We ran DFT (PBEsol) on NaSb (P4/mmm) (+2% biaxial strain in the (001) plane, other dimensions held) and found that its lowest Γ-point phonon frequency excluding acoustic modes (imaginary reported as negative) is 105.0 cm^-1. When orthorhombic Ti₃Mn₃InSb (Amm2) (biaxially strained by +0.8% in the (001) plane) is calculated with AM05 (remark: doubtful), the net magnetic moment μ is 0.6 μB per atom.